Calculated properties

At the DFT-r2SCAN level, TaNbN2 [Pmm2] (+4.5% shear strain between [100] and [001]) shows a density of states within about 0.2 eV of the Fermi energy of 0.046 states/eV per atom.
According to DFT-PBEsol, tetragonal SnCdS2 [P4/mmm, #123] (uniaxial strain ε = +2% along [100]) (remark: without LO-TO splitting) has a maximum zone-center phonon frequency (no LO-TO splitting) of 202 cm^-1.
At the PET-OMAD-S (machine-learned potential) level, hexagonal HfWN2 [P-6m2, #187] shows a mean atomic volume of 10.6 A^3/atom.
At the DFT-PBE level, rhombohedral LiBiO3 [R-3, #148] shows a reciprocal of the direction-averaged inverse hole effective mass of 3.535 mₑ.
According to CHGNet 0.3.0 (machine-learned potential), Mn3Co2O5 [R-3m] (-0.75% biaxial strain in the (11-20) plane) has a ΔE vs. the undeformed cell of 0.571 meV/atom and an avg. in-plane stress (+ = tension) of -1.064 GPa.
At the Buckingham (force field) level, anatase TiO2 [I41/amd, #141] ((001)-plane biaxial strain: -1%) shows a ΔE vs. the undeformed cell of 3.091 meV/atom and an avg. in-plane stress (+ = tension) of -4.408 GPa.
At the DFT-PBE level, W2MoSi6 [Immm] shows a theoretical band gap of 0.00 eV.
At the HSE06@PBE level, Li2TlBiCl6 [Fm-3m] shows a theoretical smallest valence-to-conduction band gap at the same k-point of 1.861 eV.
According to MACE-MPA-0 (machine-learned potential), hexagonal InN [P63/mmc, #194] has a Voigt–Reuss–Hill shear modulus of 45.88 GPa, an aggregate Young's modulus Y (VRH) of 126.2 GPa, an energy relative to wurtzite of 376.6 meV/atom and a polycrystalline Poisson's ratio ν (Hill average) of 0.375.
According to DFT-r2SCAN, Ta2Ru2CN3 [C2/m] has a density of states within about 0.2 eV of the Fermi energy of 0.407 states/eV per atom.
At the RPBE level, trigonal SnSiC2 [P3m1, #156] (under biaxial strain of +2.4% in the (0001) plane, other dimensions fixed) shows a reciprocal of the direction-averaged inverse hole effective mass of 0.416 mₑ.
According to DFT (LDA), hexagonal CaCu5 [P6/mmm, #191] has a density of states within about 0.2 eV of the Fermi energy of 0.433 states/eV per atom.